DFT results

SiO2(0001) (α-quartz) slab with a bare, siloxane-closed surface and 0.7 HCl per nm² added, recoil ejection of Cl from the surface, outward normal impulse on an outermost chlorine atom bound to 1 surface silicon atom, recoil energy 6.191 eV, one trajectory in a 1.44 nm² simulation cell at 0 K / r²SCAN molecular dynamics / strongest attractive force pulling the chlorine atom back towards the surface 3.60 eV/Å / outward normal displacement of Cl at peak force 0.57 Å / ejection angle from the surface normal as the Cl clears the surface 19 ° / in-plane kinetic energy of Cl on leaving the surface 0.05 eV / kinetic energy in the slab upon escape of the chlorine atom 0.22 eV / maximum atomic displacement in the slab as the Cl atom clears the surface 0.53 Å